Calculated properties

TiSc3Ag3S8 in #166 / r2SCAN + SOC / valence spin splitting 0.00 meV / valence spin splitting coefficient α 0.00 eV Å / conduction spin splitting 0.00 meV / conduction spin splitting coefficient α 0.00 eV Å
Pd14FeNb in #123 / DFT-r2SCAN / resistivity times mean free path along worst axis 14.5 ×10⁻¹⁶ Ω m² / spin polarisation of current 4 %
SnLa6Se5 in #12 / r2SCAN+rVV10 / states at the Fermi level per eV per atom of its element (La 5d) 0.66 / states at the Fermi level per eV per atom of its element (La 4f) 0.15 / states at the Fermi level per eV per atom of its element (Sn 5s) 0.002 / states at the Fermi level per eV per atom of its element (Sn 5p) 0.21 / states at the Fermi level per eV per atom of its element (Se 4p) 0.056
Bi6In8Ca in #148 / r2SCAN+rVV10 / states at the Fermi level per eV per atom of its element (Ca 3d) 0.17 / states at the Fermi level per eV per atom of its element (In 5s) 0.20 / states at the Fermi level per eV per atom of its element (In 5p) 0.27 / states at the Fermi level per eV per atom of its element (Bi 6s) 0.055 / states at the Fermi level per eV per atom of its element (Bi 6p) 0.25
InCoLa2O6 in #14 / r2SCAN+U / electron density of states mass 1.9 m_e / effective density of conduction states at 300 K 6.4e+19 per cm³ / distance to the next conduction band 0.00 eV / hole mass 5.1 m_e / hole density of states mass 9.6 m_e / effective density of valence states at 300 K 7.5e+20 per cm³
Rh7Y4Ge6 in #229 / DFT-r2SCAN / states at the Fermi level 0.51 per eV per atom
NiMg11Sr in #12 / DFT-r2SCAN / states at the Fermi level 0.58 per eV per atom
In4IrSr in #63 / DFT-r2SCAN / field gradient Vzz (Sr) 4.89 ×10²¹ V/m² / field gradient's asymmetry (Sr) 0.08 / quadrupole coupling size (Sr) 36.0 MHz / highest NQR line (Sr) 6.00 MHz
AgNaRbSb in #11 / r2SCAN+rVV10 / mean electron effective mass 0.30 m_e
InPt9Y2 in #123 / DFT-r2SCAN / volume 16.9 Å³/atom
Dy4N2Te3 in #14 / r2SCAN+rVV10 / electrons per atom (filled shells, Dy 5d) 1.7 / band centre from the valence band top (filled shells, Dy 5d) -2.46 eV / electrons per atom (filled shells, N 2p) 4.1 / band centre from the valence band top (filled shells, N 2p) -2.24 eV / electrons per atom (filled shells, Te 5s) 1.7 / band centre from the valence band top (filled shells, Te 5s) -10.45 eV
CaSnS2 in P21/m / r2SCAN+rVV10 / volume 23.7 Å³/atom